Formula & System & Method & Remark & ¹¹⁵In NMR quadrupolar coupling parameter C_Q [MHz] \\
\hline
amorphous InGaZnO4 & In atom (bonded to 5 O; 2.61 Å from the defect) at interstitial H (charge +1; as a hydroxyl; nearest metals Zn at 2.2 Å, Ga at 2.3 Å, In at 2.4 Å, In at 2.6 Å and Zn at 2.7 Å) & HSE06 on r2SCAN geometries & such values missed their lab check, which had only other elements; a learned potential made the glass & 179 \\